Calculated properties

Ta₅Si₃ in P6₃/mcm, at the lattice parameters of V₅Si₃ | DFT-PBE | density of states within about 0.4 eV of the Fermi level 0.545 states/eV per atom
Mn₂Co₂N in P4/mmm, biaxially strained by -1% in the (110) plane | AM05 | magnetic moment 1.21 μB per atom
β-Sn-type InSb, biaxially strained by -1% in the (001) plane | DFT (r2SCAN) | strain normal to the (001) plane 0.762 %
Sr₃RuFeO₆ in R3̄c | PBE+U | magnetic moment 0.55 μB per atom